First-principles data

With r²SCAN with HSE06 band edges, we obtain for PdSn3 on InAlAs2(001) (remark: this method failed its lab check) an electron barrier height of 0.73 eV and a hole barrier height of 0.63 eV.
With r²SCAN+rVV10 with HSE06 band edges, we obtain for Cmcm HfGe2(010) on Fm-3m ZrO2(110) (remark: this method failed a lab check: a barrier's change between two metals on one substrate) an electron barrier height of 0.69 eV and a hole barrier height of 4.30 eV.
With r²SCAN+rVV10 with HSE06 band edges, we obtain for Al3Sc(111) on InTaO4(010) (wolframite structure) an electron barrier height of 1.08 eV.
With r²SCAN+rVV10 with HSE06 band edges, we obtain for NiSi(001) on an In2O3(100) substrate (remark: this method failed a lab check: a barrier's change between two metals on one substrate) an electron barrier height of -0.21 eV and a hole barrier height of 2.82 eV.
With r²SCAN+rVV10 with HSE06 band edges, we obtain for fcc Co(111) on a K2UO4(001) substrate (remark: this method failed a lab check: a barrier's change between two metals on one substrate) an electron barrier height of 0.96 eV and a hole barrier height of 2.32 eV.
With r²SCAN with HSE06 band edges, we obtain for PdGe on Si(111) an electron barrier height of 0.62 eV and a hole barrier height of 0.50 eV.
With r²SCAN+rVV10 with HSE06 band edges, we obtain for TiAl(101) on a BaMg2Bi2(0001) substrate (remark: this method failed a lab check: a barrier's change between two metals on one substrate) an electron barrier height of 0.31 eV.
Calculations on LuIr2(100) on a Sb2S3(100) substrate with r²SCAN+rVV10 with HSE06 band edges (remark: this method failed a lab check: a barrier's change between two metals on one substrate) yield an electron barrier height of 1.31 eV and a hole barrier height of 0.48 eV.
With r²SCAN with HSE06 band edges, we obtain for the Si(111)/W5Si3 interface, with interfacial Cl (remark: this method failed its lab check) an electron barrier height of 0.31 eV and a hole barrier height of 0.80 eV.
With r²SCAN with HSE06 band edges, we obtain for ScNiSi on O-terminated diamond(001) (remark: this method failed its lab check) an electron barrier height of 3.89 eV and a hole barrier height of 1.40 eV.
With r²SCAN with HSE06 band edges, we obtain for Nb3Pb on diamond(111) (remark: this method failed its lab check) an electron barrier height of 3.96 eV and a hole barrier height of 1.34 eV.
Calculations on ZrN(100) on an AlAs(110) substrate with r²SCAN+rVV10 with HSE06 band edges (remark: this method failed a lab check: a barrier's change between two metals on one substrate) yield an electron barrier height of 0.86 eV and a hole barrier height of 1.12 eV.